Simulation summary

With rev-vdW-DF2//r2SCAN+rVV10, we obtain for MoO2Cl2 adsorbed on a full inhibitor layer of methoxytrimethylsilane (bound by SiMe3(OMe) → SiC4H11O* + ½ H2; 2.6 per nm²) on Mo(110) (clean surface) (lateral cell area: 1.54 nm²) (remark: not checked against measurements) an E_ads of the molecule (negative = bound) of -4.09 eV.
With r2SCAN+rVV10 on rescaled r2SCAN geometries, we obtain for Ar bound to the Ti vacancy in cubic N1 Ti1 (Fm-3m, No. 225) (Ar adjacent to 6 N and 12 Ti) (remark: not checked against measurements; the small cell strains the interstitial, raising its energy) a ZPE-uncorrected E_bind(Ar_i–vacancy) with attraction taken as positive of 6.79 eV and an energy released when the vacancy captures an interstitial Ar atom (positive if exothermic, with r²SCAN zero-point correction) of 6.78 eV.
With LAK ΔSCF on r2SCAN geometries, we obtain for an In atom (with a share of the trapped electrons; neighbours O at 2.10, 2.33, 2.44 and 2.46 Å; nearest metal Zn at 2.66 Å; 3.22 Å from the defect) at interstitial H (charge -1; as a hydroxyl; nearest metals In at 2.5 Å, Zn at 2.5 Å, In at 2.9 Å, Zn at 3.0 Å and In at 3.2 Å) in amorphous In-Ga-Zn oxide (In:Ga:Zn = 2:2:1) (remark: not checked against measurements; a learned potential made the glass; metals trap two of the electrons, and in HSE06 such forms are almost never as stable as charge +1; includes a lasting rearrangement of the glass; without the cell's charged background, about 0.2 eV higher per unit of positive charge) an In 3d BE shift vs. mean In BE of the defect-free film of -0.45 eV.
Calculations on the reaction Mo(C6H6)* → Mo(cyclo[CCHCHCHCHCH])* + H* on Si-terminated hexagonal MoSi2(10-11) with r2SCAN+rVV10//rev-vdW-DF2 (remark: this method puts whole depositions too far uphill) yield a reaction energy with each species adsorbed separately of 0.16 eV.
Calculations on an In atom (neighbours O at 2.05, 2.14, 2.14, 2.15, 2.44 and 2.54 Å; nearest metal Ga at 2.94 Å; 4.66 Å from the defect) at an O vacancy (charge +1; the missing O was bonded to 3 Ga; nearest metals Ga at 1.8 Å, Ga at 2.2 Å, Ga at 2.2 Å, Ga at 2.7 Å and Ga at 3.4 Å) in amorphous In-Ga oxide (In:Ga = 1:5) with DFT (r2SCAN) (remark: not checked against measurements; a learned potential made the glass; this method's Ga and In couplings were 30 to 70% too small in two measured radicals; the isotropic part lacks core polarization; this form is never the stable one in HSE06) yield a ¹¹⁵In Fermi contact hyperfine coupling of 143 MHz, a ¹¹⁵In hyperfine coupling tensor principal component (smallest in magnitude) of 138 MHz, a ¹¹⁵In hyperfine coupling tensor principal component (intermediate in magnitude) of 139 MHz and an A_max(¹¹⁵In) (hyperfine principal value of largest magnitude) of 152 MHz.
With r2SCAN+rVV10, we obtain for the ligand transfer F* + SiBr4 → Br* + SiFBr3, which hands Br to a top Hf atom (originally bonded to 5 F and 1 O) on amorphous HfO2 with 6.7×10¹⁴ F atoms/cm² (lateral cell area of 1.19 nm²) (remark: one patch of a glass that a learned potential made; the surface is metastable, as it has a lower form) a zero-point vibrational energy correction to the barrier from the adsorbed state of 0.00 eV, a zero-point energy correction to the transition-state energy, relative to the separated reactants of 0.01 eV, a zero-point correction to the adsorption energy before reaction of 0.01 eV and a ZPE(separated products) − ZPE(separated reactants) of 0.01 eV.
Calculations on gaseous CoH2F (name: fluorodihydridocobalt) with ωB97M-V//ωB97X-D3(BJ) (remark: not checked against measurements; the double hybrid and the other functionals disagree; a ground state's spin is unsure; a species has a lower, rearranged form; spin-contaminated) yield a vertical ionisation energy (VIE) of 10.11 eV.
With r2SCAN molecular dynamics, we obtain for one impact of a neutral 15 eV He atom on adsorbate-free W(100) (normal incidence, impact parameters 1.81 and 1.89 Å to two top-layer W atoms, slab at 0 K, depth measured from the topmost host atom, positive inward) (remark: one trajectory, not a mean) a ΔE_pot at 301.3 fs of 10.21 eV.
With DFT (r2SCAN), we obtain for an O atom (bonded to 1 In and 2 Ga; 3.88 Å from the defect) at an O vacancy (charge +2; the missing O was bonded to 2 In and 1 Ga; nearest metals Ga at 2.1 Å, In at 2.4 Å, In at 2.7 Å, Ga at 3.0 Å and Ga at 3.4 Å) in non-crystalline In-Ga oxide of metal composition In:Ga = 1:2 (remark: not checked against measurements; a learned potential made the glass; without the cell's charged background, about 0.2 eV higher per unit of positive charge; with the core hole its sign may differ) an initial-state O 1s core-level binding energy shift relative to the O average in the defect-free film of -0.02 eV and an O 1s BE shift (initial state only, same atom, defective minus pristine) of 0.07 eV.
With r2SCAN+rVV10, we obtain for a freestanding (112)-oriented tetragonal Hf0.5Zr0.5O2 (P42/nmc) thin film with a thickness of 8 cation layers ((hkl) in the 3.6 × 3.6 × 5.2 Å cell setting, Hf/Zr ordered in alternate planes, in-plane εxx = εyy = -1.5%, no adsorbates) (remark: not checked against measurements; the k-mesh can miss a band edge) an ionisation potential referenced to the higher of the two faces' vacuum levels of 5.98 eV, an IP (surface with the lower vacuum level) of 5.92 eV, an electron affinity of the surface with the higher vacuum level of 2.60 eV, an electron affinity relative to the lower of the film's two vacuum levels of 2.54 eV and a calculated Eg (counting any surface states) of 3.38 eV.
Calculations on CF4 adsorbed on amorphous InGaZnO4 with 6.9 OH per nm² (coverage 0.86 per nm², intact) with r2SCAN+rVV10 (remark: one small patch, and a learned potential made the glass; the surface is metastable, as it has a lower form) yield an E_def,surf of 0.00 eV, a deformation energy of the adsorbate of 0.01 eV, an adsorbate-slab interaction energy, excluding deformation energies of -0.36 eV, an Ec^nl contribution to E_ads of -0.21 eV, an adsorption ΔZPE of 0.01 eV and a largest harmonic wavenumber of the adsorbed species of 1262 cm^-1.
Calculations on Al(N(CH3)3) adsorbed on Ir(111) with rev-vdW-DF2 yield a shortest Al–Ir bond length between adsorbate and surface of 2.41 angstrom, an Al–N bond length in the adsorbate of 1.99 angstrom and a C–N bond length in the adsorbate of 1.49 angstrom.
With B3LYP-D4/C-PCM, we obtain for the SiO2 model cluster Si(OH)2F-OSiH3 at the first transition state of its silicon–oxygen bond cleavage by NH3 in aqueous medium (3 further explicit waters, etchant at 1 mol/L, associative path; at this point: Si-N forms) a Si–O distance to the leaving group of 1.623 angstrom, an unsigned wavenumber of the imaginary mode of 68 cm^-1, an incipient Si–N bond length of 2.694 angstrom and a forming bond–leaving group bond angle of 80 °.
Calculations on Mo(NH)(OH)* → Mo(NH)* + OH* on the Mo/N-terminated β-Mo2N(001) surface with harmonic transition-state theory on rev-vdW-DF2 (remark: this method missed its lab check on barriers; the program warned about an electronic state) yield a log10(kf/s⁻¹) at 200 °C of -2.6, a log10(kf/s⁻¹) at 300 °C of 0.2, a log10(kf/s⁻¹) at 400 °C of 2.1 and a log10 of the reverse rate coefficient in s⁻¹ per surface site at 300 °C, for unit coverages of the reacting species of 11.4.
Calculations on an isolated pair of neutral Be and Kr atoms (lowest electronic state found, spin-unrestricted) with scalar-relativistic r2SCAN yield a N↑ − N↓ at 0.1 Å separation of 2, a N↑ − N↓ at 0.125 Å separation of 2, a N↑ − N↓ at 0.15 Å separation of 2, a N↑ − N↓ at 0.2 Å separation of 2, a N↑ − N↓ at 0.25 Å separation of 2 and a N↑ − N↓ at 0.3 Å separation of 2.
With harmonic transition-state theory on rev-vdW-DF2, we obtain for CHCHO* dissociation into HCO* and CH* on Ru(0001) (remark: this method missed its lab check on barriers) a log10(kf/s⁻¹) at 200 °C of 8.5, a log10(kf/s⁻¹) at 300 °C of 9.2, a log10(kf/s⁻¹) at 400 °C of 9.7 and a log10 of the reverse rate coefficient in s⁻¹ per surface site at 300 °C, for unit coverages of the reacting species of 6.8.